DFT results

Crystal & Space group & Functional & Total magnetic moment per atom [Bohr magnetons per atom] \\
\hline
LiMg6N4 & P-43m & PBEsol & 0.00 \\